{"compound": "Ge2STe", "space_group": "Cm", "system": "(010) surface, 6.0 Å film", "method": "LDA", "remark": "doubtful: it includes the strain energy of another functional's geometry", "surface energy [J/m2]": 0.48}